Calculated properties

Within HSE06 + spin-orbit coupling, electron transport in GaTaO4 (I41md, #109) is found to have a highest power factor over relaxation time (300 K) of 4.7 ×10¹⁰ W/(m K² s), a highest power factor over relaxation time (600 K) of 13 ×10¹⁰ W/(m K² s) and a highest power factor over relaxation time (900 K) of 23 ×10¹⁰ W/(m K² s).

Zn2Sn2As3N (C2, #5) was studied in r2SCAN (remark: without LO-TO splitting), where its highest zone-center phonon equals 510 cm-1.